With SevenNet-l3i5 (machine-learned potential), we obtain for MnFeCo<sub>3</sub>Ni<sub>3</sub> (Cccm) a compression modulus of 194 GPa.
With SevenNet-0 (machine-learned potential), we obtain for NaBeBi (P4/nmm) a compression modulus of 20 GPa.
With PET-OMat-S (machine-learned potential), we obtain for Cu2CrGeSe4 (I-42m) a compression modulus of 58 GPa.
With PET-OMat-S (machine-learned potential), we obtain for TiCr5Al2 (P-4m2) a compression modulus of 135 GPa.
With EAM (force field), we obtain for ZrTa<sub>2</sub>W<sub>8</sub> (C2/m) a compression modulus of 258 GPa.
Calculations on L12 ScIr<sub>3</sub> (Pm-3m) with r2SCAN yield a compression modulus of 264 GPa.
With PET-OMat-S (machine-learned potential), we obtain for HfFeIr<sub>2</sub>Co<sub>2</sub>Ga<sub>2</sub> (P-4m2) (remark: doubtful: it relaxed to a cell whose proportions differ from the given one's by over 8%) a compression modulus of 198 GPa.
Calculations on Ru<sub>3</sub>GaC (Pm-3m) with MACE-MPA-0 (machine-learned potential) yield a compression modulus of 311 GPa.
With MACE-MPA-0 (machine-learned potential), we obtain for Pd<sub>7</sub>Cu<sub>2</sub> (C2/m) a compression modulus of 144 GPa.
With r2SCAN, we obtain for Au<sub>2</sub>AlInO<sub>4</sub> (R-3m) a compression modulus of 162 GPa.
With LDA, we obtain for RbLiHgTe<sub>2</sub> (I-4m2) a compression modulus of 26 GPa.
With r2SCAN, we obtain for BaNbP<sub>2</sub> (R-3m) a compression modulus of 86 GPa.
With PET-OMat-S (machine-learned potential), we obtain for HgZn<sub>2</sub>Cd<sub>2</sub>STe<sub>4</sub> (P1) (P1 chemical order, 56% hetero-pairs) a compression modulus of 40 GPa.
With r2SCAN, we obtain for Ti<sub>3</sub>C (Pnma) a compression modulus of 163 GPa.
With PET-OMat-S (machine-learned potential), we obtain for Cr<sub>2</sub>CoB<sub>2</sub> (Immm) a compression modulus of 278 GPa.
With PET-MAD-S 1.6 (machine-learned potential), we obtain for Cu<sub>4</sub>TiPbS<sub>4</sub>Se<sub>2</sub> (Cm) a compression modulus of 67 GPa.
With PBEsol, we obtain for Au6NiBi (P4/mmm) (on the lattice of Pd6NiBi) a compression modulus of 304 GPa.
Calculations on TlCrF6 (R-3) with PBEsol yield a compression modulus of 28 GPa.
With r2SCAN, we obtain for LaY<sub>4</sub> (I4/m) a compression modulus of 35 GPa.
Calculations on Cu<sub>2</sub>ZnZrSe<sub>4</sub> (Aem2) with PET-OMat-S (machine-learned potential) yield a compression modulus of 53 GPa.
Calculations on Au<sub>2</sub>GaSb<sub>2</sub> (Cmc2<sub>1</sub>) with SevenNet-l3i5 (machine-learned potential) yield a compression modulus of 59 GPa.
With PBEsol, we obtain for CsCd<sub>4</sub>Bi<sub>3</sub> (P4/mmm) (remark: doubtful: it relaxed to a cell whose proportions differ from the given one's by over 8%) a compression modulus of 28 GPa.
Calculations on Sr<sub>3</sub>PbH<sub>2</sub> (Cmcm) with r2SCAN yield a compression modulus of 28 GPa.
With PET-OMat-S (machine-learned potential), we obtain for Al<sub>2</sub>Pt<sub>3</sub>Cu<sub>2</sub> (R3m) a compression modulus of 164 GPa.